tetragonal Ti2Ni2In (space group No. 136) by r2SCAN => E_f -0.44 eV per atom
La15YMo8O48 (space group Cm) by HSE06 => E_f -2.94 eV per atom
hexagonal Ba2Al2I (space group No. 194) by r2SCAN => E_f -0.90 eV per atom
L10 FeNi (space group No. 123) by r2SCAN => E_f -0.10 eV per atom